Simulation summary

Crystal, System, Functional, Remark, "ΔE_lasting = E(relaxed slab with Ar) + E(whatever left it, at rest) − E(untouched slab) − E(free Ar) [eV]"
H-passivated Si(111) (one H per top-layer Si), "one impact of a neutral 25 eV Ar atom, incident at 0° to the surface normal, trajectory 1.72 Å from H (height 1.5 Å above the top) and 1.72 Å from a top-level Si, 0 K slab", r2SCAN, "not checked against measurements; a longer run might end differently; one trajectory, not a mean", 7.00